Simulation summary

* Cu₂ScYO₄ (P-3m1, no. 164): HSE06 hybrid DFT theoretical widest gap near the Fermi level 3.735 eV, theoretical gap between filled and empty levels 3.735 eV